Simulation summary

Formula	Space group	Case	Theory	Remark	Result	lab value
C₂NbSi	P6₃mc	-	GGA-PBEsol	-	formation enthalpy 0.13 eV per atom	-
Al₂As₃In₂Sb	P4̄m2	+1.5% strain applied along the [001] axis	GGA-PBEsol	-	lowest zone-centre optic mode frequency (negative when imaginary) 34.52 1/cm	-
MgPSbSi	Cc	-	GGA-PBEsol	-	formation enthalpy -0.20 eV per atom	-
Na₂InAlSe₄ (sodium indium aluminum selenide)	I4̄	-	GGA-PBEsol	-	formation enthalpy -0.89 eV per atom	-
NbS2	Cm	-	rVV10	-	volume 20.0 A^3/atom	-
Sc₂HfCu intermetallic	P4/mmm	-	PET-OMat-S (machine-learned potential)	-	lowest zone-centre optic mode frequency (negative when imaginary) 103.3 1/cm	-
Ti₆O (titanium oxide)	P3̄1m	+3.6% strain applied along the [0001] axis	HSE	without LO-TO splitting	maximum zone-center phonon frequency (no LO-TO splitting) 484 1/cm	-
NbHfTaC3	Imm2	-	PET-OMAD-S (machine-learned potential)	without LO-TO splitting	maximum zone-center phonon frequency (no LO-TO splitting) 648 1/cm	-
BCuOSe	Cc	-	GGA-PBEsol	-	orientationally averaged effective hole mass (harmonic average) 0.867 m_0	-
Pb2HfTiO6	Cm	-	HSE	-	theoretical bandgap 2.86 eV	-
PtPdSi4	P4/mmm	at 10 GPa	r2SCAN+SOC	-	volume 15.0 A^3/atom	-
anti-CdI2-type OTi₂	P3̄m1	-	PBEsol+DMFT	-	max. long-lived d moment (PM state) 0.063 μ_B; largest unscreened (instantaneous) d-shell local moment 1.575 μ_B; quasiparticle mass enhancement factor m*/m_b 1.218	-
shcherbinaite (O₅V₂)	-	(100)-plane biaxial strain: +3%, cell clamped out of plane	r2SCAN+D3(BJ)	-	total (electronic + ionic) dielectric constant 18.4	unstrained O5V2 (Pmmn): static permittivity = 13.8
Al₅As₃In₂Sb₄	R3m	-	r²SCAN	-	electron effective mass 0.08 m_0	-
BaCu₂Si (barium copper silicide)	R3̄m	-	r2SCAN+rVV10	-	N(E) within ~0.2 eV of E_F 0.406 states/eV per atom; Fermi-surface average of v_F 5.858 10⁵ m/s	-
HOY	R3̄m	-	RS-DDH	-	theoretical E_g^dir 5.553 eV	-
Se₃Te	R3̄c	-	TM	-	volume 23.7 A^3/atom	-
BaTiN2	P4/nmm	-	GGA-PBEsol	doubtful	average high-frequency dielectric constant 10.07; mean long-wavelength refractive index 3.174	-
Ba2SrPbSe4	P2/m	+0.75% biaxial strain in the (001) plane	LDA	-	total energy per atom referenced to zero strain 0.739 meV/atom; ⟨σ_∥⟩ (tension positive) 0.496 GPa	-
LaCuAlSi₂ (lanthanum copper aluminum silicide)	I4̄m2	-	r²SCAN	-	density 5.230 g/cm^3; average nearest-neighbour interatomic distance 2.629 Å; lattice constant a 4.123 Å; c-axis length 10.67 Å; avg. NN distance at the La site (16 neighbors) 3.270 Å	-
MoCd₄ intermetallic	Im3̄m	-	GGA-PBEsol	-	formation enthalpy 0.69 eV per atom	-
Y₃InN (yttrium indium nitride)	Pm3̄m	-	MACE-MPA-0 (machine-learned potential)	-	compression modulus 84 GPa	-
Ba₂Cd₂O₂SeTe	P3m1	-	HISS	-	theoretical bandgap 2.04 eV	-
Zr₆Ti₄CuAg intermetallic	I4/mmm	-	HSE	-	lowest zone-centre optic mode frequency (negative when imaginary) 76.73 1/cm	-
LuAlSn intermetallic	P6̄m2	-	HSE	-	volume 22.3 A^3/atom	-
BaLuF₅ (barium lutetium fluoride)	P4/mmm	-	PET-MAD-S 1.6 (machine-learned potential)	-	lowest zone-centre optic mode frequency (negative when imaginary) 82.66 1/cm	-
CdSb₄TeTl₄	R3m	-	GGA-PBEsol	-	C44 12.52 GPa; Poisson's ratio (Voigt–Reuss–Hill average) 0.328; speed of sound (longitudinal, polycrystalline) 2.798 km/s; transverse acoustic velocity v_T in polycrystalline form 1.415 km/s; Debye temperature derived from elastic moduli 142.6 K	-
Ga₂GeSe	I4̄2d	at a pressure of 4 GPa	HSE	-	(V − V_0)/V_0 -5.819 %	-
AlZr₂Au₃ intermetallic	P4/mmm	cell parameters taken from MgZr₂Au₃	r²SCAN	-	N(E) within ~0.2 eV of E_F 0.730 states/eV per atom; directionally averaged bare plasma frequency 6.077 eV; Drude plasma frequency for light polarized in the basal plane 6.661 eV; orientation-averaged ρλ product 8.678 10⁻¹⁶ Ω m²; (ρλ)_ab 7.055 10⁻¹⁶ Ω m²; c-axis resistivity–mean free path product 16.07 10⁻¹⁶ Ω m²	-
LiAlSn₂O₆ (lithium aluminum tin oxide)	R3	-	rigid-ion Morse (force field)	-	lowest zone-centre optic mode frequency (negative when imaginary) 177.5 1/cm	-
MnRu₂Sb (manganese ruthenium antimonide)	Fm3̄m	-	TM	-	formation enthalpy -0.26 eV per atom	-
LaSe₂ (lanthanum selenide)	Immm	-	GGA-PBEsol	without LO-TO splitting	maximum zone-center phonon frequency (no LO-TO splitting) 278 1/cm	-